Compound & Symmetry & Theory & Net moment [μB per atom] \\
\hline
Zr4CoNi & I422 & PBEsol & 0.0 \\